{"compound": "fluorinated monoclinic HfO2(001), with 7.6 bridging F per nm²", "system": "Br atom (bonded to H, and to Hf of the surface) of intact adsorbed HBr, coverage 0.95 per nm²", "method": "r²SCAN ΔSCF on r²SCAN+rVV10 geometries", "remark": "not checked against measurements; one of several forms of this termination; the surface is metastable, as it has a lower form; at best metastable, as a reacted form is lower", "Br 3d5/2 BE shift (reference: Br attached to H in HBr vapor) [eV]": -0.37, "initial-state contribution to the Br 3d5/2 core-level shift relative to Br bonded to H in gas-phase HBr [eV]": 1.26, "final-state relaxation contribution to the Br 3d5/2 chemical shift from bromine bonded to hydrogen in the free HBr molecule [eV]": -1.63}
{"compound": "(111)-oriented CoSi2 with a bare surface ending in the atomic planes Si, Co, Si", "system": "Br atom (in Br3Ti; bonded to Ti) of reacted TiBr4 (split into Br3Ti (on Co and Si) and Br (on Co and Si)), coverage 0.91 per nm²", "method": "PBEsol ΔSCF on r²SCAN+rVV10 geometries", "remark": "not checked against measurements; other products may be lower", "Br 3d5/2 binding energy shift relative to Br bonded to Ti in gas-phase TiBr4 (work function of the adsorbate-free surface added) [eV]": -2.66}
{"compound": "hydroxylated anatase TiO2(001) slab with 4.7 terminally bound OH per nm² of surface", "system": "Br atom (in Br2HOTi; bonded to Ti; one of 2 alike) of the adsorbed product of the step O-TiBr3* + H2O → O-TiBr2(OH)* + HBr (earlier: TiBr4 binds at O-H and loses Br as HBr), coverage 0.78 per nm²", "method": "r²SCAN ΔSCF on r²SCAN+rVV10 geometries", "remark": "not checked against measurements; the real surface's full reconstruction is left out; the product may have lower forms", "Br 3d5/2 BE shift (reference: Br attached to Ti in TiBr4 vapor) [eV]": -1.77, "initial-state contribution to the Br 3d5/2 core-level shift relative to Br bonded to Ti in gas-phase TiBr4 [eV]": -0.78, "final-state relaxation contribution to the Br 3d5/2 chemical shift from bromine bonded to titanium in the free TiBr4 molecule [eV]": -0.99}